{"formula": "rutile TiO2", "sg": "P4_2/mnm, tetragonal", "case": "O-site vacancy, charge +1, spin 1/2, about Cs symmetry, nucleus: Ti with 6 O at 1.99 to 2.05 Å, with the most spin", "xc": "r2SCAN on HSE06 geometries", "remark": "not checked against measurements; the defect's images may have set the spin's place; its structure isn't quite that of the measured centre", "quadrupole coupling eQVzz/h of ⁴⁷Ti [MHz]": 19.9}